{"formula": "cadmium gallium telluride (CdGa2Te4)", "sg": "R-3m, rhombohedral", "xc": "HSE06+D3(BJ)", "formation energy [eV/atom]": -0.3}
{"formula": "ordered Cd0.6Hg0.4Te", "sg": "R3m, rhombohedral", "xc": "PBEsol+D3", "formation energy [eV/atom]": -0.2}
{"formula": "TaPtCoAl", "sg": "P4mm, tetragonal", "xc": "MS-B86bl", "formation energy [eV/atom]": -0.7}
{"formula": "Sr2Au3Pb", "sg": "R-3m, rhombohedral", "xc": "DFT (LDA)", "remark": "doubtful: it includes the strain energy of another functional's geometry", "formation energy [eV/atom]": -0.5}
{"formula": "Ag3BiTe4", "sg": "I-42m, tetragonal", "xc": "DFT-PBEsol", "formation energy [eV/atom]": 0.0}
{"formula": "TaHfMoRh", "sg": "P4mm, tetragonal", "xc": "SCAN", "formation energy [eV/atom]": -0.5}
{"formula": "Pb2Fe2OS2F2", "sg": "I4/mmm", "xc": "hybrid DFT (HSE06)", "formation energy [eV/atom]": -1.4}
{"formula": "Ca2Ge4As3P", "sg": "Pm, monoclinic", "xc": "r2SCAN+rVV10", "formation energy [eV/atom]": -0.5}
{"formula": "Sr2PtCoSi2", "sg": "P-4m2", "xc": "DFT-PBEsol", "formation energy [eV/atom]": -0.6}
{"formula": "r-boron monosulfide", "sg": "R-3m, rhombohedral", "xc": "DFT (LDA)", "formation energy [eV/atom]": -0.5}
{"formula": "Rh2Sb", "sg": "Fm-3m, cubic", "xc": "AM05", "remark": "doubtful: it includes the strain energy of another functional's geometry", "formation energy [eV/atom]": -0.3}
{"formula": "Ti2VCN2", "sg": "Imm2, orthorhombic", "xc": "DFT-PBEsol", "formation energy [eV/atom]": -1.4}